Calculated properties

| compound | case | functional | remark | ΔE(9→3) under a dimer row, negative when favorable [eV] |
|---|---|---|---|---|
| clean As-terminated Si(001)-(2×1) | neutral Sn atom on Si's site, lateral cell area of 2.36 nm² | RPBE//r²SCAN+rVV10 | r2SCAN+rVV10 missed its lab check; includes a rearrangement of the surface | 0.26 |